First-principles data

formula  case  theory  remark  thermochemical threshold energy at 0 K [eV]
the gas-phase dissociative ionization e⁻ + HfOI → HfI + O⁺ + 2 e⁻  -  B2GP-PLYP-D3(BJ)//ωB97X-D3(BJ)  not checked against measurements; spin-contaminated  21.48
gas-phase dissociative electron attachment e⁻ + SiH2(OMe)2 → SiH2(OMe) + OCH3⁻  -  PBE0-D3(BJ)//ωB97X-D3(BJ)  not checked against measurements  3.35
the gas-phase dissociative ionization e⁻ + Si(OH)4 → Si(OH)3 + OH⁺ + 2 e⁻  -  B2GP-PLYP-D3(BJ)//ωB97X-D3(BJ)  not checked against measurements  18.75
gas-phase DEA reaction RuO₂ + e⁻ → RuO⁻ + O  -  B2GP-PLYP-D3(BJ)//ωB97X-D3(BJ)  not checked against measurements; spin-contaminated  4.40
the gas-phase dissociative ionization e⁻ + GeH3(NEt2) → GeH2(NEt2) + H⁺ + 2 e⁻  -  ωB97M-V//ωB97X-D3(BJ)  not checked against measurements  16.78
gas-phase dissociative ionization e⁻ + AsCl2(OEt) → AsCl2⁺ + OEt + 2 e⁻  -  r2SCAN-D4//ωB97X-D3(BJ)  not checked against measurements; a structure keeps a stray imaginary mode  11.63
gas-phase dissociative ionization e⁻ + Al(nBu)Cl2 → AlCl2⁺ + nBu + 2 e⁻  -  PBE0-D3(BJ)//ωB97X-D3(BJ)  not checked against measurements  11.23
the gas-phase dissociative electron attachment e⁻ + tfac → CH3C(O)CHCO + CF3⁻  parent molecule: the neutral radical of the trifluoroacetylacetonato ligand  ωB97M-V//ωB97X-D3(BJ)  not checked against measurements  -0.62
the gas-phase ion-pair formation e⁻ + SiF2(OSiH3) → SiF(OSiH3)⁺ + F⁻ + e⁻  -  r2SCAN-D4//ωB97X-D3(BJ)  not checked against measurements  10.77
the gas-phase ion-pair formation e⁻ + InMe2(dmae) → InMe(dmae)⁺ + CH3⁻ + e⁻  dmae: 2-dimethylaminoethoxo  PBE0-D3(BJ)//ωB97X-D3(BJ)  not checked against measurements  8.19
Sn⁺ + F + 2e⁻ channel of gas-phase SnF electron ionization  -  PBE0-D3(BJ)//ωB97X-D3(BJ)  not checked against measurements  11.97
dissociative ionisation of gas-phase As₂H₄ by electron impact, giving AsH₂⁺, neutral AsH₂ and 2 outgoing electrons  parent molecule: diarsane  PBE0-D3(BJ)//ωB97X-D3(BJ)  -  11.57
the gas-phase ion-pair formation e⁻ + (COF)2 → OCFCO⁺ + F⁻ + e⁻  parent molecule: oxalyl fluoride  r2SCAN-D4//ωB97X-D3(BJ)  not checked against measurements  10.54
gas-phase DEA reaction RuO₂F₂ + e⁻ → RuOF₂⁻ + O  -  B2GP-PLYP-D3(BJ)//ωB97X-D3(BJ)  not checked against measurements; spin-contaminated  1.60
the gas-phase dissociative ionization e⁻ + TaBr4 → TaBr3 + Br⁺ + 2 e⁻  -  B2GP-PLYP-D3(BJ)//ωB97X-D3(BJ)  not checked against measurements; a ground state's spin is unsure  15.65
polar dissociation of an isolated Fe(C₂H₄)(CO)₄ molecule to Fe(CO)₄⁻ and C₂H₄⁺ by electron impact  -  ωB97M-V//ωB97X-D3(BJ)  not checked against measurements; the double hybrid and the other functionals disagree  9.42